We ran rev-vdW-DF2 on Ag adatom on free-standing monolayer InSe (remark: a carrier spreads over the cell; such values missed their lab check) and found that its donor level (+/0) above Ev is 1.02 eV, its donor level (+/0) below Ec is 0.44 eV and its defect level ε(+1/0) with respect to the vacuum level is -5.14 eV.
We ran rev-vdW-DF2 on SiFN(CH3)2(ads) on the mixed Si–Ti termination of C54-TiSi2(131) (unit cell edges a < b < c) and found that its d_Si–F of the adsorbed species is 1.74 Å.